Computed values

Al-Sc compound Al3Sc (space group Pm-3m, no. 221), Co impurity, rich conditions defined by equilibrium with the elemental solids or by vacancy formation energies falling to zero, other intermetallic or compound phases disregarded
functional: PBEsol on r²SCAN geometries
remark: the same calculation in r2SCAN missed its lab check
Al-rich equilibrium activation enthalpy of diffusion via V_Al, with its most stable site as the zero of energy: 3.15 eV
equilibrium activation energy Q for diffusion via Al vacancies in the Sc-rich limit, measured from its lowest-energy site: 2.52 eV

Cu-Al compound CuAl2 (space group I4/mcm, no. 140), Sn impurity, rich conditions defined by equilibrium with the elemental solids or by vacancy formation energies falling to zero, other intermetallic or compound phases disregarded
functional: optB86b-vdW on r²SCAN geometries
remark: the same calculation in r2SCAN missed its lab check; this route is in doubt
equilibrium activation energy Q for diffusion via Al vacancies in the Cu-rich limit, measured from its lowest-energy site: 1.63 eV
Al-rich equilibrium activation enthalpy of diffusion via V_Al, with its most stable site as the zero of energy: 1.86 eV

TiAl3 (space group I4/mmm), dissolved Ni, rich limits set by the pure elements or spontaneous vacancies, ignoring other compounds
functional: r2SCAN meta-GGA
remark: this method missed its lab check; this route is in doubt
equilibrium activation energy Q for diffusion via Al vacancies in the Ti-rich limit, measured from its lowest-energy site: 3.10 eV
Al-rich equilibrium activation enthalpy of diffusion via V_Al, with its most stable site as the zero of energy: 4.59 eV